Computed values

Within MACE-MPA-0 (machine-learned potential), neutral copper at an interstitial site (Cuᵢ) in Pt₂SnHfS₈ [#1] (24-atom cell, from the pure elements) (remark: doubtful: it includes the strain energy of another functional's geometry) is found to have a ΔE_f of 0.08 eV.
A neutral In vacancy (site 2 of 3) in Sc3In5 [Cmmm] (32-atom cell, In-rich) was studied in LDA (remark: doubtful: it includes the strain energy of another functional's geometry), where its ΔE_f equals 1.86 eV.
Within r²SCAN+rVV10, a neutral vacant mercury site (Va_{Hg}) in HgCa₂I₄ [#166] (28-atom cell, from the pure elements) is found to have a ΔE_f of -0.15 eV.
Within r²SCAN+SOC, a neutral vacant cadmium site (Va_{Cd}) (site 3 of 4) in Hg₃Cd₄Se₃Te₄ [#8] (42-atom cell, from the pure elements) (remark: doubtful: it includes the strain energy of another functional's geometry) is found to have a ΔE_f of 3.09 eV.
Within LDA, a neutral lanthanum interstitial (Laᵢ) in InAg₂La₅ [#140] (32-atom cell, from the pure elements) (remark: doubtful: it includes the strain energy of another functional's geometry) is found to have a ΔE_f of 0.49 eV.
Within HSE, a neutral gallium antisite on the rhodium site (Ga_{Rh}) in GaCuRhTa [#216] (32-atom cell, from the pure elements) (remark: doubtful: it includes the strain energy of another functional's geometry) is found to have a ΔE_f of 3.75 eV.
A neutral vacant titanium site (Va_{Ti}) (site 1 of 3) in Ti₃NbO₈ [#8] (36-atom cell, from the pure elements) was studied in HSE (remark: doubtful: it includes the strain energy of another functional's geometry), where its ΔE_f equals 7.00 eV.
A neutral vacant zinc site (Va_{Zn}) in ZnSn₂MgO₄ [#6] (32-atom cell, from the pure elements) was studied in TM (remark: doubtful: it includes the strain energy of another functional's geometry), where its ΔE_f equals 2.11 eV.
Within r²SCAN, a neutral vacant zirconium site (Va_{Zr}) (5-fold site) in Zr₅Sb₃Se [#193] (36-atom cell, from the pure elements) is found to have a ΔE_f of 1.04 eV.
Within SevenNet-0 (machine-learned potential), neutral lithium at an interstitial site (Liᵢ) in Al₂BaS₂Se₂ [#66] (42-atom cell, from the pure elements) is found to have a ΔE_f of -1.10 eV.
A neutral vacant nickel site (Va_{Ni}) (site 1 of 3) in Al₆Cu₂Ni₃Co [#38] (24-atom cell, from the pure elements) was studied in MS-PBEl (remark: doubtful: it includes the strain energy of another functional's geometry), where its ΔE_f equals 1.40 eV.
Within PET-OMAD-S (machine-learned potential), neutral carbon at an interstitial site (Cᵢ) in Zn₃Mo [#221] (32-atom cell, Zn-rich) is found to have a ΔE_f of 1.75 eV.
Within optB86b-vdW, a neutral vacant nitrogen site (Va_{N}) (site 5 of 5) in Ga₂B₃N₅ [#8] (30-atom cell, from the pure elements) (remark: doubtful: it includes the strain energy of another functional's geometry) is found to have a ΔE_f of 4.73 eV.
Within LDA, a neutral C-on-N antisite (site 2 of 2) in Nb8CN3 [P-3m1] (48-atom cell, from the pure elements) (remark: doubtful: it includes the strain energy of another functional's geometry) is found to have a ΔE_f of 1.42 eV.
Within HSE, a neutral tungsten antisite on the selenium site (W_{Se}) (site 4 of 7) in MoW₃SSe₇ [#6] (24-atom cell, from the pure elements) (remark: doubtful: it includes the strain energy of another functional's geometry) is found to have a ΔE_f of 6.30 eV.
A neutral vacant lead site (Va_{Pb}) in PbSe₃ [#62] (32-atom cell, Pb-rich) was studied in r²SCAN+rVV10, where its ΔE_f equals 1.96 eV.
Within HSE, a neutral titanium antisite on the iridium site (Ti_{Ir}) in IrTiSi [#62] (24-atom cell, from the pure elements) (remark: doubtful: it includes the strain energy of another functional's geometry) is found to have a ΔE_f of 1.53 eV.
A neutral Ta-on-Pt antisite (site 1 of 2) in TaSnPt2Se8 [Pm] (24-atom cell, from the pure elements) was studied in r²SCAN+D3(BJ), where its ΔE_f equals -1.14 eV.
Within LDA, a neutral iodine antisite on the lead site (I_{Pb}) in PbLa₂I₂ [#166] (35-atom cell, from the pure elements) (remark: doubtful: it includes the strain energy of another functional's geometry) is found to have a ΔE_f of -1.63 eV.
Within r²SCAN+D4, a neutral vacant arsenic site (Va_{As}) (3-fold site) in Cd₂Ba₂As₃ [#12] (42-atom cell, from the pure elements) (remark: doubtful) is found to have a ΔE_f of 2.51 eV.
Neutral copper at an interstitial site (Cuᵢ) in Al₄InAs₄Sb [#160] (40-atom cell, from the pure elements) was studied in HSE (remark: doubtful: it includes the strain energy of another functional's geometry), where its ΔE_f equals 1.61 eV.
Within MACE-MPA-0 (machine-learned potential), a neutral As vacancy (site 3 of 3) in Ga3As2Sb [P-4m2] (24-atom cell, from the pure elements) is found to have a ΔE_f of 2.60 eV.
A neutral vacant zirconium site (Va_{Zr}) in ZrScSi [#189] (27-atom cell, from the pure elements) was studied in GGA-PBEsol, where its ΔE_f equals 2.85 eV.
Within r²SCAN, a neutral vacant copper site (Va_{Cu}) (site 1 of 2) in VCu₃Se₂Te₂ [#35] (32-atom cell, from the pure elements) is found to have a ΔE_f of 0.93 eV.